DFT results

Crystal	System	Functional	Remark	QTAIM charge of the attacked Na center [e]	Leaving O Bader charge [e]	Bader charge of the molecule's attacking hydrogen [e]	net Bader charge on the transferring H [e]
vitreous Na2Si2O5	reaction Na-O + H2 → Na-H + H-O of one molecule with one Na-O bond, at one 2.34 Å bond picked for a low transition state and for a low product, with the attacked Na bonded to 4 O, and the leaving O to 1 Si and 3 Na at angles of 101°, 104° and 135° to the bond, at the transition state	r2SCAN+rVV10	a learned potential made the glass; other bonds change too; the attacked bond doesn't fully break	0.86	-1.46	-0.78	0.61